DFT results

tin(IV) nitride (I-43d, #220) by r²SCAN → arithmetic mean of the Voigt and Reuss shear moduli 48.52 GPa, modulus of elasticity (Hill average) 123.8 GPa, c11 121.0 GPa, c12 77.83 GPa, c44 82.67 GPa, polycrystalline Poisson's ratio ν (Hill average) 0.276; vs experiment: Sn3N4 (γ, spinel, Fd-3m): shear modulus 64 GPa (nanoindentation)
vacancy-ordered double perovskite rubidium hexachlorostannate(IV) (Fm-3m, #225) by SevenNet-0 (machine-learned potential) → arithmetic mean of the Voigt and Reuss shear moduli 1.36 GPa, modulus of elasticity (Hill average) 3.83 GPa, c11 10.69 GPa, c12 5.38 GPa, c44 0.83 GPa, polycrystalline Poisson's ratio ν (Hill average) 0.411
W₃Mn (R-3m, #166) by MACE-MPA-0 (machine-learned potential) → arithmetic mean of the Voigt and Reuss shear moduli 124.6 GPa, modulus of elasticity (Hill average) 325.0 GPa, c11 420.5 GPa, c12 172.8 GPa, c13 208.8 GPa, c33 489.8 GPa
Y₃Ni₂PdAl₃ (P-6, #174) by MACE-MPA-0 (machine-learned potential) → arithmetic mean of the Voigt and Reuss shear moduli 36.81 GPa, modulus of elasticity (Hill average) 95.55 GPa, ω_max(Γ) of the simulation cell 262.3 1/cm, mixing energy relative to YNiAl and YPdAl in the P-62m structure -2.644 meV atom⁻¹, polycrystalline Poisson's ratio ν (Hill average) 0.298, speed of sound (longitudinal, polycrystalline) 4.818 km/s
Ta₂NbWO₆ (Cm, #8) by PET-MAD-S 1.6 (machine-learned potential) → arithmetic mean of the Voigt and Reuss shear moduli 107.8 GPa, modulus of elasticity (Hill average) 275.9 GPa, ω_max(Γ) of the simulation cell 657.9 1/cm, mixing energy relative to TaNbO₃ and TaWO₃ in the Cm structure 1.291 meV atom⁻¹, polycrystalline Poisson's ratio ν (Hill average) 0.279, speed of sound (longitudinal, polycrystalline) 5.713 km/s
WMo₇N₈ (P-6m2, #187) by SevenNet-l3i5 (machine-learned potential) → arithmetic mean of the Voigt and Reuss shear moduli 118.1 GPa, modulus of elasticity (Hill average) 320.8 GPa, c11 510.7 GPa, c12 292.0 GPa, c13 277.2 GPa, c33 715.0 GPa
CdMgSe₂ (Pmc2₁, #26) by PET-OMat-S (machine-learned potential) → arithmetic mean of the Voigt and Reuss shear moduli 15.55 GPa, modulus of elasticity (Hill average) 41.69 GPa, polycrystalline Poisson's ratio ν (Hill average) 0.341, speed of sound (longitudinal, polycrystalline) 3.865 km/s, shear sound speed (polycrystalline) 1.899 km/s, θD from the mean sound velocity 208.1 K
InGa2Bi3 (I-4m2) by GGA-PBE → arithmetic mean of the Voigt and Reuss shear moduli 16.36 GPa, modulus of elasticity (Hill average) 42.27 GPa, c11 57.90 GPa, c12 17.17 GPa, c13 26.49 GPa, c33 49.20 GPa
ScFeCl₆ (R3, #146) by LDA → arithmetic mean of the Voigt and Reuss shear moduli 12.38 GPa, modulus of elasticity (Hill average) 31.30 GPa, c11 50.92 GPa, c12 18.54 GPa, c13 7.96 GPa, c33 34.65 GPa
Al5GaN6 (P31m) by MACE-MPA-0 (machine-learned potential) → arithmetic mean of the Voigt and Reuss shear moduli 108.3 GPa, modulus of elasticity (Hill average) 270.2 GPa, c11 348.9 GPa, c12 127.6 GPa, c13 84.05 GPa, c33 319.3 GPa
Ba₂HfZrO₆ (P4/mmm, #123) by PW91 → arithmetic mean of the Voigt and Reuss shear moduli 98.41 GPa, modulus of elasticity (Hill average) 243.4 GPa, c11 277.1 GPa, c12 99.77 GPa, c13 80.29 GPa, c33 310.3 GPa
Ga₃Al₃P₂As₄ (Cm, #8) by GGA-PBE → arithmetic mean of the Voigt and Reuss shear moduli 42.97 GPa, modulus of elasticity (Hill average) 106.8 GPa, polycrystalline Poisson's ratio ν (Hill average) 0.242, empirically estimated Vickers hardness 6.489 GPa